Simulation summary

Co8PdS8 in No. 225
functional: r2SCAN
cobalt 3d density of states at the Fermi energy per eV per cobalt atom: 0.63
palladium 4d density of states at the Fermi energy per eV per palladium atom: 0.095
sulfur 3p density of states at the Fermi energy per eV per sulfur atom: 0.17

C22H36CdN6O10S4 in No. 2
functional: r2SCAN+rVV10
effective mass of electrons at an angle of 16° to [101]: 2.9 m0
effective mass of electrons at an angle of 20° to [110]: 6.8 m0
effective mass of electrons at an angle of 17° to [1−1−1]: 15 m0